Calculated properties

crystal, symmetry, case, theory, remark, substitutional energy [eV]
Co2PuSi2, "Fmmm, orthorhombic", "Pt_Co, 1 in 12", DFT (LDA), doubtful: it includes the strain energy of another functional's geometry, -0.47
WTa, "P-1, triclinic", "Zr_Ta (site 3 of 4), 1 in 16", DFT (r2SCAN), -, 0.84
SnZr5Sb2, "C2/c, monoclinic", "In_Sn, 1 in 4", DFT (r2SCAN), -, 0.27
MoNaO2, "P-1, triclinic", "Ta_Mo (site 2 of 2), 1 in 8", DFT (r2SCAN), -, -0.98
Zr3Ti3SiAs2, P31m, "P substituting for As, 1 in 6", hybrid DFT (HSE06), -, -0.38
MnLiPO5, "P-1, triclinic", "Si_P, 1 in 4", r2SCAN+rVV10, -, 0.53
Rh4TiLa2Si3, "C222, orthorhombic", "Zn_Si (4-fold site), 1 in 9", DFT (r2SCAN), -, 1.27
Cd2Hg2SeTe3, P-4m2, "Ag substituting for Hg, 1 in 8", hybrid DFT (HSE06), doubtful: it includes the strain energy of another functional's geometry, 0.82
LaPtSn2, P21/m, "Bi substituting for Sn (site 1 of 3), 1 in 16", AM05, doubtful: it includes the strain energy of another functional's geometry, 0.50
Y3Mg4Sr, "P4/mmm, tetragonal", "Cd_Mg, 1 in 16", optB88-vdW, doubtful: it includes the strain energy of another functional's geometry, -0.63
GaPSe4, "P-1, triclinic", "S_Se (site 2 of 4), 1 in 24", HSE06+D3(BJ), -, -0.40
Ag3Pt, "Pm-3m, cubic", "Ga_Ag, 1 in 24", DFT-PBEsol, -, -1.35
filled skutterudite Pt4SrGe12, -, "Al_Ge, 1 in 24", hybrid DFT (HSE06), doubtful: this method may have relaxed the cell to another structure than the given one, -0.06
Ni3IrZr2Si4, "P-4m2, tetragonal", "Hf_Zr, 1 in 8", vdW-DF-cx, doubtful: it includes the strain energy of another functional's geometry, 0.40
GeSi3, "Pm, monoclinic", "Sb_Ge (next to 3 Ge and 1 Si), 1 in 8", MS2, doubtful: it includes the strain energy of another functional's geometry, 1.05
In5Y4La, "P4/mmm, tetragonal", "Zr_Y (site 1 of 2), 1 in 16", DFT-PBEsol, -, 0.80
Bi3Sb3S2Te7, "P1, triclinic", "As_Te (site 1 of 7), 1 in 14", DFT (LDA), doubtful: it includes the strain energy of another functional's geometry, 0.91
WRb3O3F3, "R3, rhombohedral", "S_O, 1 in 9", DFT (r2SCAN), -, 2.47
Ca2Pd6Ga, C2/m, "Cu substituting for Pd (11-fold site), 1 in 24", hybrid DFT (HSE06), -, 0.61
Sn3Ge2Se10, "P-3m1, trigonal", "Ga_Sn (site 2 of 2), 1 in 9", DFT (LDA), doubtful: it includes the strain energy of another functional's geometry, 0.13
MnInCu2Se4, "I-42m, tetragonal", "Ga_In, 1 in 4", DFT (r2SCAN), -, -0.03
rhombohedral silver fulminate (AgNCO), -, "Sb_C, 1 in 6", DFT (LDA), doubtful: it includes the strain energy of another functional's geometry, 0.42
Al2MgGeN4, "Pm, monoclinic", "S_N (next to 1 Al, 1 Ge and 2 Mg), 1 in 16", hybrid DFT (HSE06), -, 2.76
Pd (palladium), "Fm-3m, cubic", "Nb_Pd, 1 in 27", hybrid DFT (HSE06), -, -3.93